First-principles data

Crystal, Symmetry, Case, Method, Remark, Result
Co₃TmB₂, "P6/mmm, hexagonal", "(0001) slab, outermost layer TmB₂, subsurface 3 Co and, on the other side, outermost layer 3 Co, subsurface TmB₂", r²SCAN, -, surface energy γ̄ (mean of top and bottom surfaces) 2.81 J/m²; tensile surface stress averaged over both faces and all in-plane directions 2.1 N/m
CdHg₂Te₂Se, "Cmc2₁, orthorhombic", "(100) slab, outermost layer HgTe, subsurface CdSe", r2SCAN+rVV10, -, direction-averaged surface stress (tensile positive) 0.5 N/m
Sc₂NdNa₃Te₆, "C2/m, monoclinic", "sodium vacancy, 2a (0, 0, 0), allowed μi giving the lowest defect ΔHf", r2SCAN+rVV10 with HSE06 band edges, -, energy of defect formation with the Fermi level at the gap centre 0.24 eV
Mn2SiO4, Pnma, "(110) surface, ending in 2 O over SiO, from the bulk band edges", HSE06, -, ionisation energy 7.03 eV
lithium carbodiimide, "I4/mmm, tetragonal", "substitutional sodium impurity at the lithium site, in the growth regime where the defect forms most readily", r2SCAN with HSE06 band edges, -, energy of defect formation with the Fermi level at the gap centre 0.52 eV
Bi₄Sr₁₀O₃, "I4/mmm, tetragonal", "(103) slab, outermost layer half a plane of Sr, subsurface SrO", r2SCAN+rVV10, -, work function Φ 2.47 eV
I-copper tungsten sulfide, -, "substitutional phosphorus impurity at the sulfur site, in the growth regime where the defect forms most readily", r2SCAN+rVV10 with HSE06 band edges, -, energy of defect formation with the Fermi level at the gap centre 2.24 eV
Ru₀.₂₆₇In₀.₇₃₃Sb, "F4̄3m, cubic", random alloy, r2SCAN+rVV10, -, E_form 0.06 eV/atom
cubic aluminium arsenide, -, vacancy–tellurium complex (V_{As}–Te_{As}), r²SCAN, Te_As–v_As can rearrange into a lower defect, metastable charge-state transition level (+/2+) referenced to the VBM 0.73 eV; metastable charge-state transition level (0/+) referenced to the VBM 0.73 eV
Tb₃WO₉B, "P6₃, hexagonal", "(112̄0) slab, outermost layer Tb, subsurface TbO₂, from the bulk band edges", HSE06, 4f levels left out, ionisation energy 6.54 eV
ordered Sb₂Se₀.₇₅S₂.₂₅, "P1̄, triclinic", "(001) slab, outermost layer Se, subsurface S, 2 Sb, 2 S and Se, from the bulk band edges", HSE06, -, ionisation energy 5.70 eV
FeSc₆Te₂, "P6̄2m, hexagonal", "(101̄0) slab, outermost layer Sc, subsurface Te", r²SCAN, -, work function Φ 3.23 eV
rutile stannic oxide, -, substitutional selenium impurity at the oxygen site, r2SCAN with HSE06 band edges, -, FWHM at 300 K of the luminescence from hole capture by a centre of charge 0 0.48 eV
BiSb₃S₆, "P2₁/m, monoclinic", "(100) slab, outermost layer Sb, subsurface 2 S, Sb and S", r2SCAN+rVV10, -, Δz of surface Sb (positive away from the slab center) -0.10 Å
ordered Ba₀.₂₅Sr₀.₅Ca₀.₂₅, "Fm3̄m, cubic", "(111) slab, outermost layer half a plane of Ba, subsurface Sr", r²SCAN, -, direction-averaged surface stress (tensile positive) 0.3 N/m
Sc4Te4Se, C2/m, -, r2SCAN+rVV10, -, Sc–Se nearest-neighbor distance 2.74 Å; Sc–Te nearest-neighbor distance 2.86 Å
Hf₃O₃N₂, "Cm, monoclinic", nitrogen interstitial, DD-RSH-CAM, -, charge-state transition level (−/0) referenced to the VBM 2.43 eV; charge-state transition level (−/0) under the CBM 2.80 eV; charge-state transition level (3−/−) referenced to the VBM 3.13 eV; charge-state transition level (3−/−) under the CBM 2.10 eV
CsAsSe₂, "Pbca, orthorhombic", substitutional nickel impurity at the arsenic site, r2SCAN+rVV10 with HSE06 band edges, -, charge-state transition level (−/0) referenced to the VBM 0.53 eV; charge-state transition level (−/0) under the CBM 1.47 eV; charge-state transition level (2−/−) referenced to the VBM 1.88 eV; charge-state transition level (2−/−) under the CBM 0.12 eV
anatase (titania), -, substitutional barium impurity at the titanium site, HSE06, -, charge-state transition level (2−/0) referenced to the VBM 2.24 eV; charge-state transition level (2−/0) under the CBM 1.43 eV
ZnSr₃O₄, "Cmmm, orthorhombic", "(201) slab, outermost layer O, subsurface Sr₃ZnO₂, from the bulk band edges", r²SCAN, -, EA 1.93 eV
CuTiSn2S5, Cmc21, "(001) surface, ending in SnS over S", r2SCAN+rVV10, -, work function Φ 4.83 eV
Ga5As3S3, Pmm2, "Pm on Ga's site, site 2g at 0 0.35 0.03, in the growth that favours it most", r2SCAN with HSE06 band edges, -, energy of defect formation with the Fermi level at the gap centre 1.29 eV
Cu₂YSi₂, "I4/mmm, tetragonal", "(103) slab, outermost layer Cu, subsurface Si", r²SCAN, -, work function Φ 4.18 eV
Zn₃Ca₅, "I4/mcm, tetragonal", "(001) slab, outermost layer half a plane of Zn, subsurface 2 Ca", r²SCAN, -, work function Φ 3.18 eV